Computed values

Boltzmann equation in PET-MAD, on a structure that the potential relaxed and DFT didn't run on Sc2CsSbO6 [No. 148], temperature: 300 finished: share of the lattice thermal conductivity that is tunnelling between modes at 300 K by the Boltzmann equation in a learned potential = 4.00 %, share of the heat-carrying phonons' scattering that is by four-phonon collisions at 300 K by the Boltzmann equation in a learned potential = 8.0 %, free path beyond which half of the heat is carried at 300 K by the Boltzmann equation in a learned potential = 19.4 nm, lattice thermal conductivity along a at 300 K by the Boltzmann equation in a learned potential = 6.73 W/(m K), lattice thermal conductivity along b at 300 K by the Boltzmann equation in a learned potential = 6.73 W/(m K), lattice thermal conductivity along c at 300 K by the Boltzmann equation in a learned potential = 0.82 W/(m K)
Boltzmann equation in PET-MAD, on a structure that the potential relaxed and DFT didn't run on NaAuAl2Se4 [I41/acd], temperature: 300 finished: share of the lattice thermal conductivity that is tunnelling between modes at 300 K by the Boltzmann equation in a learned potential = 37.87 %, share of the heat-carrying phonons' scattering that is by four-phonon collisions at 300 K by the Boltzmann equation in a learned potential = 11.3 %, free path beyond which half of the heat is carried at 300 K by the Boltzmann equation in a learned potential = 27.2 nm, lattice thermal conductivity along a at 300 K by the Boltzmann equation in a learned potential = 0.52 W/(m K), lattice thermal conductivity along b at 300 K by the Boltzmann equation in a learned potential = 0.52 W/(m K), lattice thermal conductivity along c at 300 K by the Boltzmann equation in a learned potential = 0.54 W/(m K)
Boltzmann equation in PET-MAD, on a structure that the potential relaxed and DFT didn't run on AlCuO2 [No. 194], temperature: 300 finished: share of the lattice thermal conductivity that is tunnelling between modes at 300 K by the Boltzmann equation in a learned potential = 0.58 %, share of the heat-carrying phonons' scattering that is by four-phonon collisions at 300 K by the Boltzmann equation in a learned potential = 7.0 %, free path beyond which half of the heat is carried at 300 K by the Boltzmann equation in a learned potential = 75.0 nm, lattice thermal conductivity along a at 300 K by the Boltzmann equation in a learned potential = 53.91 W/(m K), lattice thermal conductivity along b at 300 K by the Boltzmann equation in a learned potential = 53.91 W/(m K), lattice thermal conductivity along c at 300 K by the Boltzmann equation in a learned potential = 64.45 W/(m K) [measured: AlCuO2 (delafossite, R-3m): thermal conductivity = 3.5 W/(m K) (298 K, bulk material), thermal conductivity = 3.5 W/(m K) (298 K)]
Boltzmann equation in PET-MAD, on a structure that the potential relaxed and DFT didn't run on ScYO2S [No. 156], temperature: 300, grain: 20 finished: share of the lattice thermal conductivity that is tunnelling between modes at 300 K by the Boltzmann equation in a learned potential = 1.88 %, share of the heat-carrying phonons' scattering that is by four-phonon collisions at 300 K by the Boltzmann equation in a learned potential = 5.0 %, free path beyond which half of the heat is carried at 300 K by the Boltzmann equation in a learned potential = 22.2 nm, lattice thermal conductivity along a at 300 K by the Boltzmann equation in a learned potential = 9.87 W/(m K), lattice thermal conductivity along b at 300 K by the Boltzmann equation in a learned potential = 9.87 W/(m K), lattice thermal conductivity along c at 300 K by the Boltzmann equation in a learned potential = 6.79 W/(m K)
Boltzmann equation in PET-MAD, on a structure that the potential relaxed and DFT didn't run on BeKP [No. 62], temperature: 300 finished: share of the lattice thermal conductivity that is tunnelling between modes at 300 K by the Boltzmann equation in a learned potential = 4.00 %, share of the heat-carrying phonons' scattering that is by four-phonon collisions at 300 K by the Boltzmann equation in a learned potential = 21.0 %, free path beyond which half of the heat is carried at 300 K by the Boltzmann equation in a learned potential = 8.8 nm, lattice thermal conductivity along a at 300 K by the Boltzmann equation in a learned potential = 1.21 W/(m K), lattice thermal conductivity along b at 300 K by the Boltzmann equation in a learned potential = 9.98 W/(m K), lattice thermal conductivity along c at 300 K by the Boltzmann equation in a learned potential = 1.24 W/(m K)
Boltzmann equation in PET-MAD, on a structure that the potential relaxed and DFT didn't run on BeMg2TeSe2 [No. 44], temperature: 300 finished: share of the lattice thermal conductivity that is tunnelling between modes at 300 K by the Boltzmann equation in a learned potential = 0.34 %, share of the heat-carrying phonons' scattering that is by four-phonon collisions at 300 K by the Boltzmann equation in a learned potential = 10.4 %, free path beyond which half of the heat is carried at 300 K by the Boltzmann equation in a learned potential = 128.0 nm, lattice thermal conductivity along a at 300 K by the Boltzmann equation in a learned potential = 22.24 W/(m K), lattice thermal conductivity along b at 300 K by the Boltzmann equation in a learned potential = 17.28 W/(m K), lattice thermal conductivity along c at 300 K by the Boltzmann equation in a learned potential = 17.18 W/(m K)
Boltzmann equation in PET-MAD, on a structure that the potential relaxed and DFT didn't run on SnBaAg2Te4 [No. 40], temperature: 300 finished: share of the lattice thermal conductivity that is tunnelling between modes at 300 K by the Boltzmann equation in a learned potential = 21.76 %, share of the heat-carrying phonons' scattering that is by four-phonon collisions at 300 K by the Boltzmann equation in a learned potential = 11.6 %, free path beyond which half of the heat is carried at 300 K by the Boltzmann equation in a learned potential = 34.8 nm, lattice thermal conductivity along a at 300 K by the Boltzmann equation in a learned potential = 0.62 W/(m K), lattice thermal conductivity along b at 300 K by the Boltzmann equation in a learned potential = 0.43 W/(m K), lattice thermal conductivity along c at 300 K by the Boltzmann equation in a learned potential = 0.60 W/(m K)
Boltzmann equation in PET-MAD, on a structure that the potential relaxed and DFT didn't run on BiLiRb2O3 [No. 198], temperature: 300 finished: share of the lattice thermal conductivity that is tunnelling between modes at 300 K by the Boltzmann equation in a learned potential = 17.00 %, share of the heat-carrying phonons' scattering that is by four-phonon collisions at 300 K by the Boltzmann equation in a learned potential = 11.0 %, free path beyond which half of the heat is carried at 300 K by the Boltzmann equation in a learned potential = 31.0 nm, lattice thermal conductivity along a at 300 K by the Boltzmann equation in a learned potential = 1.15 W/(m K), lattice thermal conductivity along b at 300 K by the Boltzmann equation in a learned potential = 1.15 W/(m K), lattice thermal conductivity along c at 300 K by the Boltzmann equation in a learned potential = 1.15 W/(m K)